Simulation summary

gaseous MoMeF5⁺, doublet, rearranged, cation of: pentafluoro(methyl)molybdenum; ωB97X-D3(BJ); Hirshfeld charge q(Mo): 1.20 e; lowest F Hirshfeld atomic charge: -0.14 e; most positive F net atomic charge by Hirshfeld partitioning: -0.06 e; Hirshfeld ρs(Mo): 0.79; lowest integrated spin density on a single F atom (Hirshfeld partitioning): 0.01; highest Hirshfeld-partitioned spin population at a single F center: 0.08
gaseous Mo(CO)(NH3)⁺, sextet, cation of: ammine(carbonyl)molybdenum; ωB97X-D3(BJ); Hirshfeld charge q(Mo): 0.53 e; Hirshfeld partial charge on the carbonyl (CO) ligand: 0.14 e; Hirshfeld charge on the NH3 ligand: 0.33 e; Hirshfeld ρs(Mo): 4.62; Hirshfeld fragment spin population ρ_spin of the carbonyl ligand: 0.29; Hirshfeld spin population on the NH3 ligand: 0.09
gaseous MoMeF5, name: pentafluoro(methyl)molybdenum; ωB97X-D3(BJ); Hirshfeld charge q(Mo): 1.07 e; total Hirshfeld charge of the methyl group: -0.02 e; lowest F Hirshfeld atomic charge: -0.22 e; most positive F net atomic charge by Hirshfeld partitioning: -0.20 e
gaseous MoEtCl⁺, quartet, cation of: chloro(ethyl)molybdenum; ωB97X-D3(BJ); Hirshfeld charge q(Mo): 0.85 e; Hirshfeld charge on the ethyl group: 0.23 e; Hirshfeld charge q(Cl): -0.09 e; Hirshfeld ρs(Mo): 2.73; Hirshfeld spin density on the ethyl group: 0.11; Hirshfeld ρs(Cl): 0.16
gaseous MoO2I2⁻, doublet, anion of: diiododioxomolybdenum; ωB97X-D3(BJ); Hirshfeld charge q(Mo): 0.56 e; per-atom O Hirshfeld charge: -0.44 e; per-atom I Hirshfeld charge: -0.34 e; Hirshfeld ρs(Mo): 0.77; Hirshfeld spin population on each O atom: 0.03; Hirshfeld spin population on each I atom: 0.08
gaseous Mo(O)EtCl, name: chloro(ethyl)oxomolybdenum; ωB97X-D3(BJ) (remark: a ground state's spin is unsure); Hirshfeld charge q(Mo): 0.58 e; Hirshfeld charge q(O): -0.32 e; Hirshfeld charge on the ethyl group: -0.03 e; Hirshfeld charge q(Cl): -0.24 e
gaseous Mo(MeCp)(CO)(NO)⁺, doublet, cation of: carbonyl(methylcyclopentadienyl)(nitrosyl)molybdenum; ωB97X-D3(BJ); Hirshfeld charge q(Mo): 0.61 e; Hirshfeld charge on the MeCp ligand: 0.31 e; Hirshfeld partial charge on the carbonyl (CO) ligand: 0.13 e; Hirshfeld charge on the nitrosyl ligand: -0.06 e; Hirshfeld ρs(Mo): 1.11; net spin on the CH₃C₅H₄ ligand in the Hirshfeld scheme: 0.09
gaseous MoCl4I, name: tetrachloroiodomolybdenum; ωB97X-D3(BJ); Hirshfeld charge q(Mo): 0.59 e; lowest Cl Hirshfeld atomic charge: -0.20 e; most positive Cl net atomic charge by Hirshfeld partitioning: -0.10 e; Hirshfeld charge q(I): -0.02 e; Hirshfeld ρs(Mo): 0.80; lowest integrated spin density on a single Cl atom (Hirshfeld partitioning): 0.01
gaseous Mo(NtBu)2(NH2)2, name: diamidobis(tert-butylimido)molybdenum; ωB97X-D3(BJ); Hirshfeld charge q(Mo): 0.77 e; Hirshfeld charge on each tert-butylimido ligand: -0.22 e; q_Hirshfeld per amido ligand: -0.17 e
gaseous MoCl4(NCMe)2⁺, doublet, cation of: bis(acetonitrile)tetrachloromolybdenum; ωB97X-D3(BJ); Hirshfeld charge q(Mo): 0.71 e; per-atom Cl Hirshfeld charge: -0.07 e; Hirshfeld charge on each acetonitrile ligand: 0.29 e; Hirshfeld ρs(Mo): 0.77; lowest integrated spin density on a single Cl atom (Hirshfeld partitioning): -0.01; highest Hirshfeld-partitioned spin population at a single Cl center: 0.10
gaseous Mo(NtBu)(NH2)2⁺, doublet, cation of: diamido(tert-butylimido)molybdenum; ωB97X-D3(BJ); Hirshfeld charge q(Mo): 0.88 e; NtBu Hirshfeld charge: 0.10 e; q_Hirshfeld per amido ligand: 0.01 e; Hirshfeld ρs(Mo): 1.01; net spin on the NC(CH₃)₃ ligand by Hirshfeld partitioning: -0.03; Hirshfeld spin population on each NH2 ligand: 0.01
gaseous MoF3Cl⁻, quartet, anion of: chlorotrifluoromolybdenum; ωB97X-D3(BJ); Hirshfeld charge q(Mo): 0.53 e; per-atom F Hirshfeld charge: -0.37 e; Hirshfeld charge q(Cl): -0.42 e; Hirshfeld ρs(Mo): 2.70; Hirshfeld spin population on each F atom: 0.07; Hirshfeld ρs(Cl): 0.08